First-principles data

compound & space group & system & method & remark & E$_f$ [eV] \\
\hline
tetragonal Ni$_6$FeGe & P4/mmm, No. 123 & neutral Ni vacancy (VNi) (next to 2 Fe, 2 Ge and 8 Ni), 32-atom host supercell, chemical potentials taken from the elemental phases & vdW-DF2 & doubtful: it includes the strain energy of another functional's geometry & 0.17 \\
monoclinic Al$_7$Ag$_5$ & Pm, No. 6 & neutral Ag vacancy (VAg) (site 3 of 4), Al-rich limit, 24-atom supercell & DFT-HSE06 & doubtful: it includes the strain energy of another functional's geometry & 0.54 \\
ZrTa2C3 & C2/c & neutral H interstitial, 36-atom cell, from the pure elements & DFT-r2SCAN & - & 1.72 \\
triclinic CdSb$_6$S$_8$I$_4$ & P$\bar{1}$, No. 2 & neutral Sb vacancy (VSb) (site 2 of 3), 38-atom host supercell, chemical potentials taken from the elemental phases & DFT-HSE06 & doubtful: it includes the strain energy of another functional's geometry & 2.48 \\
tetragonal SnRhIrLaP & P4/nmm, No. 129 & neutral La vacancy (VLa), 30-atom host supercell, chemical potentials taken from the elemental phases & r²SCAN+SOC & - & 4.68 \\
orthorhombic Al$_4$In$_4$As$_3$Sb$_5$ & Fmm2, No. 42 & neutral As antisite on the Al site (AsAl) (next to 2 As and 2 Sb), 32-atom host supercell, chemical potentials taken from the elemental phases & DFT-r2SCAN & - & 1.94 \\
tetragonal Pd$_9$TaY$_2$ & P4/mmm, No. 123 & neutral B interstitial (B$_{\mathrm{i}}$), 24-atom host supercell, chemical potentials taken from the elemental phases & PET-MAD-S 1.6 (machine-learned potential) & - & 0.09 \\
monoclinic SnInAu & Cm, No. 8 & neutral Sn interstitial (Sn$_{\mathrm{i}}$), 36-atom host supercell, chemical potentials taken from the elemental phases & DFT-HSE06 & doubtful: it includes the strain energy of another functional's geometry & 1.76 \\